* Si-site Al near the boundary between SiO₂ and polar-face 4H-SiC, 1.3 Å into the amorphous SiO2 from interface 2, the C face, (000-1), of 4H-SiC against SiO2, at a site bonded to 1 C + 3 O: hybrid DFT (HSE06) (remark: one site in one model; this method missed its lab check) Franck–Condon level for 0 → -1 above the valence band top of 4H-SiC 1.21 eV, Franck-Condon shift in the final state of the 0 → -1 charge transition 0.85 eV, ΔQ = (Σ mi ΔR_i²)^½ between charge states 0 and -1 1.9 amu^½ Å